Computed values

According to SCAN+rVV10, a neutral Se-on-In antisite in a sheet of InSbSSe$_2$ (35-atom supercell, referenced to the pure elements) (remark: doubtful: it includes the strain energy of another functional's geometry) has a formation energy of 2.33 eV.
According to PBEsol, a neutral B vacancy in Ba2Ir2BGe2 [C2/m] (28-atom cell, from the pure elements) has a formation energy of 1.61 eV.
At the HSE06 level, a neutral Ta vacancy (next to 1 Ta and 7 W) in W$_{13}$Ta$_3$ [Amm2, no. 38] (tantalum-rich, 32 atoms/cell) (remark: doubtful: it includes the strain energy of another functional's geometry) shows a formation energy of 5.45 eV.
According to HSE06, a neutral Mo vacancy (site 2 of 3) in TiMo3Te8 [Pmm2] (24-atom cell, from the pure elements) (remark: doubtful: it includes the strain energy of another functional's geometry) has a formation energy of 3.69 eV.
At the MS1 level, a neutral Y vacancy (site 1 of 3) in Sc$_3$Y$_5$As$_8$ [R$\bar{3}$m, no. 166] (32-atom supercell, referenced to the pure elements) (remark: doubtful: it includes the strain energy of another functional's geometry) shows a formation energy of 6.47 eV.
At the r2SCAN level, a neutral Se-on-Te antisite in Sn$_3$TeSe$_3$ [P2$_1$/m, no. 11] (28-atom supercell, referenced to the pure elements) shows a formation energy of -0.38 eV.
According to LDA, a neutral Ti-on-Te antisite (next to 2 Ni and 2 Ti) in TiNi2Te3 [P21/m] (24-atom cell, from the pure elements) (remark: doubtful: it includes the strain energy of another functional's geometry) has a formation energy of 2.79 eV.
According to r2SCAN, a neutral N vacancy (next to 2 Mo and 4 Ti) in MoTi$_4$Zr$_2$N$_7$ [P$\bar{1}$, no. 2] (42-atom supercell, referenced to the pure elements) has a formation energy of 1.25 eV.
At the PBEsol level, a neutral Pt vacancy (7-fold site) in PdPt$_8$Ca$_2$Sr [C2/m, no. 12] (36-atom supercell, referenced to the pure elements) shows a formation energy of 2.05 eV.
According to PBEsol, a neutral B vacancy in Ir$_5$Sc$_2$B$_2$Si [P4/mbm, no. 127] (40-atom supercell, referenced to the pure elements) has a formation energy of 0.90 eV.
According to mBEEF, a neutral Sb vacancy in a sheet of SiSbSe$_3$ (30-atom supercell, referenced to the pure elements) (remark: doubtful: it includes the strain energy of another functional's geometry) has a formation energy of 1.76 eV.
At the HSE06 level, a neutral Y interstitial in Zn$_2$Ni$_3$Y [Cmmm, no. 65] (36-atom supercell, referenced to the pure elements) (remark: doubtful: it includes the strain energy of another functional's geometry) shows a formation energy of 3.62 eV.
According to SevenNet-0 (machine-learned potential), a neutral O interstitial in PdPtGe [P4/nmm] (24-atom cell, from the pure elements) has a formation energy of -0.28 eV.
According to r2SCAN, a neutral Ru-on-Pt antisite in AlAgPtRu [F$\bar{4}$3m, no. 216] (32-atom supercell, referenced to the pure elements) has a formation energy of 1.54 eV.
According to MS-PBEl, a neutral Sn-on-Hf antisite in SnFe$_3$Hf$_2$ [P6$_3$/mmc, no. 194] (36-atom supercell, referenced to the pure elements) (remark: doubtful: it includes the strain energy of another functional's geometry) has a formation energy of 0.89 eV.
According to HSE06, a neutral Ga vacancy in Ga$_3$PtZr$_2$ [P6$_3$/mmc, no. 194] (36-atom supercell, referenced to the pure elements) (remark: doubtful: it includes the strain energy of another functional's geometry) has a formation energy of 2.32 eV.